Computed values

Ir2Pt (P-3m1), Ag incorporated on the Pt sublattice, 1 out of 9; HSE06; ΔE_sub: 0.84 eV
BaCaCdAs2 (Cmc21); LDA (remark: doubtful: it includes the strain energy of another functional's geometry); heat of formation: -1.02 eV per atom
HfS2, Se incorporated on the S sublattice in a sheet, 1 out of 24; PBEsol; ionization potential (IP): 6.26 eV
InSnSb (R3m); rev-vdW-DF2; average DOS within approximately ±0.4 eV of the Fermi level: 0.421 states/eV per atom
Y3GaSi3 (Imm2), neutral Si vacancy (9-fold site), 35 atoms per supercell, pure elements as reference; HSE06 (remark: doubtful: it includes the strain energy of another functional's geometry); formation energy: 2.07 eV
Ca3IrAl3Si2 (P-62m), (10-10) slab, 11.8 Å thick layer; PET-OMAD-S (machine-learned potential); surface formation energy: 1.09 J/m^2
K3Ag2F7 (Ccce); MS-PBEl (remark: doubtful: it includes the strain energy of another functional's geometry); heat of formation: -1.89 eV per atom
TiMnCu4Ga2 (P4/mmm), Hf incorporated on the Ti sublattice, 1 out of 4; r2SCAN; average DOS within approximately ±0.4 eV of the Fermi level: 0.324 states/eV per atom; near-EF spin polarization: 9.84 %; net spin magnetisation per cell: 16.47 μ_B; maximum site-projected spin moment: 3.958 μ_B